Simulation summary

- MgTi3N4 in Cmmm: r²SCAN r2SCAN resistivity of a square wire of width 8 nm at 300 K, including any spin-orbit correction 36.3 μΩ·cm, electron Drude lifetime τD at T = 300 K from r2SCAN, with spin–orbit correction if any 6.4 fs, ρph(77 K) from Ziman's formula (r2SCAN, with any SOC correction) 2.54 μΩ·cm, r²SCAN intraband plasma frequency with spin-orbit coupling correction, if any 5.11 eV, d ln ρe-ph/dT at T = 300 K (r2SCAN, SOC-corrected where applicable) 0.439 % per K, ρ_max/ρ_min over directions (r2SCAN, SOC-corrected where applicable) 1.02
- TiVTc2 in No. 225: r²SCAN r2SCAN resistivity of a square wire of width 8 nm at 300 K, including any spin-orbit correction 18.2 μΩ·cm, electron Drude lifetime τD at T = 300 K from r2SCAN, with spin–orbit correction if any 11.6 fs, ρph(77 K) from Ziman's formula (r2SCAN, with any SOC correction) 0.87 μΩ·cm, r²SCAN intraband plasma frequency with spin-orbit coupling correction, if any 6.83 eV, d ln ρe-ph/dT at T = 300 K (r2SCAN, SOC-corrected where applicable) 0.390 % per K, ratio of the resistivity along the least conductive direction to that along the most conductive 1.00
- Sc3Se4 in No. 65: r²SCAN r2SCAN resistivity of a square wire of width 8 nm at 300 K, including any spin-orbit correction 48.1 μΩ·cm, electron mean free time in the Drude model at 300 K 14.8 fs, ρph(77 K) from Ziman's formula (r2SCAN, with any SOC correction) 3.59 μΩ·cm, r2SCAN plasma frequency 3.40 eV, d ln ρe-ph/dT at T = 300 K (r2SCAN, SOC-corrected where applicable) 0.373 % per K, ρ_max/ρ_min over directions (r2SCAN, SOC-corrected where applicable) 1.12
- Ti3TcRh2 in No. 123: r²SCAN r2SCAN resistivity of a square wire of width 8 nm at 300 K, including any spin-orbit correction 31.7 μΩ·cm, electron Drude lifetime τD at T = 300 K from r2SCAN, with spin–orbit correction if any 10.4 fs, ρph(77 K) from Ziman's formula (r2SCAN, with any SOC correction) 3.87 μΩ·cm, r²SCAN intraband plasma frequency with spin-orbit coupling correction, if any 4.30 eV, d ln ρe-ph/dT at T = 300 K (r2SCAN, SOC-corrected where applicable) 0.365 % per K, ρ_max/ρ_min over directions (r2SCAN, SOC-corrected where applicable) 1.76
- LaPd2 in No. 63: r²SCAN r2SCAN resistivity of a square wire of width 8 nm at 300 K, including any spin-orbit correction 41.8 μΩ·cm, electron mean free time in the Drude model at 300 K 14.2 fs, ρph(77 K) from Ziman's formula (r2SCAN, with any SOC correction) 5.86 μΩ·cm, r2SCAN plasma frequency 3.57 eV, d ln ρe-ph/dT at T = 300 K (r2SCAN, SOC-corrected where applicable) 0.342 % per K, ρ_max/ρ_min over directions (r2SCAN, SOC-corrected where applicable) 2.25
- B2 TiRu in No. 221, spin-orbit: if heavy: r²SCAN r2SCAN resistivity of a square wire of width 8 nm at 300 K, including any spin-orbit correction 25.9 μΩ·cm
- ZrNb3C4 in R-3m: r²SCAN r2SCAN resistivity of a square wire of width 8 nm at 300 K, including any spin-orbit correction 49.1 μΩ·cm, electron Drude lifetime τD at T = 300 K from r2SCAN, with spin–orbit correction if any 4.5 fs, ρph(77 K) from Ziman's formula (r2SCAN, with any SOC correction) 4.16 μΩ·cm, r²SCAN intraband plasma frequency with spin-orbit coupling correction, if any 5.60 eV, d ln ρe-ph/dT at T = 300 K (r2SCAN, SOC-corrected where applicable) 0.414 % per K, ρ_max/ρ_min over directions (r2SCAN, SOC-corrected where applicable) 1.02
- LaRh5As2 in No. 71: r²SCAN r2SCAN resistivity of a square wire of width 8 nm at 300 K, including any spin-orbit correction 40.3 μΩ·cm, electron Drude lifetime τD at T = 300 K from r2SCAN, with spin–orbit correction if any 10.6 fs, ρph(77 K) from Ziman's formula (r2SCAN, with any SOC correction) 6.59 μΩ·cm, r2SCAN plasma frequency 3.54 eV, d ln ρe-ph/dT at T = 300 K (r2SCAN, SOC-corrected where applicable) 0.354 % per K, ρ_max/ρ_min over directions (r2SCAN, SOC-corrected where applicable) 2.14
- Zr3ON in No. 148: r²SCAN r2SCAN resistivity of a square wire of width 8 nm at 300 K, including any spin-orbit correction 65.6 μΩ·cm, electron Drude lifetime τD at T = 300 K from r2SCAN, with spin–orbit correction if any 7.0 fs, ρph(77 K) from Ziman's formula (r2SCAN, with any SOC correction) 8.23 μΩ·cm, r²SCAN intraband plasma frequency with spin-orbit coupling correction, if any 2.98 eV, d ln ρe-ph/dT at T = 300 K (r2SCAN, SOC-corrected where applicable) 0.407 % per K, ρ_max/ρ_min over directions (r2SCAN, SOC-corrected where applicable) 1.89
- Nb3Mo in No. 225: r²SCAN r2SCAN resistivity of a square wire of width 8 nm at 300 K, including any spin-orbit correction 18.6 μΩ·cm, electron Drude lifetime τD at T = 300 K from r2SCAN, with spin–orbit correction if any 5.6 fs, ρph(77 K) from Ziman's formula (r2SCAN, with any SOC correction) 1.72 μΩ·cm, r²SCAN intraband plasma frequency with spin-orbit coupling correction, if any 8.61 eV, d ln ρe-ph/dT at T = 300 K (r2SCAN, SOC-corrected where applicable) 0.365 % per K, ρ_max/ρ_min over directions (r2SCAN, SOC-corrected where applicable) 1.00
- Sc3Cu4Ge4 in No. 71, spin-orbit: if heavy: r²SCAN r2SCAN resistivity of a square wire of width 8 nm at 300 K, including any spin-orbit correction 35.0 μΩ·cm
- MAX-phase Nb2GaC: r²SCAN r2SCAN resistivity of a square wire of width 8 nm at 300 K, including any spin-orbit correction 28.9 μΩ·cm, electron Drude lifetime τD at T = 300 K from r2SCAN, with spin–orbit correction if any 9.9 fs, ρph(77 K) from Ziman's formula (r2SCAN, with any SOC correction) 2.92 μΩ·cm, r²SCAN intraband plasma frequency with spin-orbit coupling correction, if any 4.58 eV, d ln ρe-ph/dT at T = 300 K (r2SCAN, SOC-corrected where applicable) 0.400 % per K, ρ_max/ρ_min over directions (r2SCAN, SOC-corrected where applicable) 2.75
- Zr4SiC2 in No. 63: r²SCAN r2SCAN resistivity of a square wire of width 8 nm at 300 K, including any spin-orbit correction 47.8 μΩ·cm, electron Drude lifetime τD at T = 300 K from r2SCAN, with spin–orbit correction if any 10.2 fs, phonon-limited electrical resistivity at 77 K from the Ziman formula 4.79 μΩ·cm, r²SCAN intraband plasma frequency with spin-orbit coupling correction, if any 3.17 eV, d ln ρe-ph/dT at T = 300 K (r2SCAN, SOC-corrected where applicable) 0.419 % per K, ρ_max/ρ_min over directions (r2SCAN, SOC-corrected where applicable) 1.89
- alpha-ZrSi in No. 62: r²SCAN r2SCAN resistivity of a square wire of width 8 nm at 300 K, including any spin-orbit correction 54.4 μΩ·cm, electron Drude lifetime τD at T = 300 K from r2SCAN, with spin–orbit correction if any 30.6 fs, ρph(77 K) from Ziman's formula (r2SCAN, with any SOC correction) 1.94 μΩ·cm, r²SCAN intraband plasma frequency with spin-orbit coupling correction, if any 2.85 eV, d ln ρe-ph/dT at T = 300 K (r2SCAN, SOC-corrected where applicable) 0.402 % per K, ρ_max/ρ_min over directions (r2SCAN, SOC-corrected where applicable) 1.07
- Sc3ZrO in No. 160, spin-orbit: if heavy: r²SCAN r2SCAN resistivity of a square wire of width 8 nm at 300 K, including any spin-orbit correction 118.5 μΩ·cm
- LiPdAl2 in No. 225: r²SCAN r2SCAN resistivity of a square wire of width 8 nm at 300 K, including any spin-orbit correction 15.8 μΩ·cm, electron Drude lifetime τD at T = 300 K from r2SCAN, with spin–orbit correction if any 16.0 fs, ρph(77 K) from Ziman's formula (r2SCAN, with any SOC correction) 0.69 μΩ·cm, r2SCAN plasma frequency 7.27 eV, d ln ρe-ph/dT at T = 300 K (r2SCAN, SOC-corrected where applicable) 0.394 % per K, ρ_max/ρ_min over directions (r2SCAN, SOC-corrected where applicable) 1.00